According to rev-vdW-DF2, an antiparallel bilayer of WS2 in AbA CbC stacking (bottom-up stacking notation, uppercase anions) (remark: not checked against measurements) has an interlayer shear mode of rigid layers of 13.0 cm-1 and an interlayer breathing mode of rigid layers of 27.5 cm-1.
At the rev-vdW-DF2 level, an antiparallel bilayer of GaS in AbbA CbbC stacking (sites lettered from the bottom, anions in capitals) (remark: not checked against measurements) shows an interlayer shear mode of rigid layers of 16.5 cm-1 and an interlayer breathing mode of rigid layers of 29.0 cm-1.
At the optB86b-vdW level, a bilayer of α-In2Se3-type Ga2Se3 (fourfold side up) on α-In2Se3-type Ga2Se3 (fourfold side down) in AbBcA BcAaB stacking (bottom-up stacking notation, uppercase anions) (remark: not checked against measurements) shows an interlayer shear mode of rigid layers of 14.9 cm-1 and an interlayer breathing mode of rigid layers of 22.8 cm-1.
At the rev-vdW-DF2 level, a bilayer of WSSe (Se-W-S from the bottom) on WSSe (S-W-Se from the bottom) in AbA CbC stacking (bottom-up stacking notation, uppercase anions) (remark: not checked against measurements) shows an interlayer shear mode of rigid layers of 9.0 cm-1 and an interlayer breathing mode of rigid layers of 24.8 cm-1.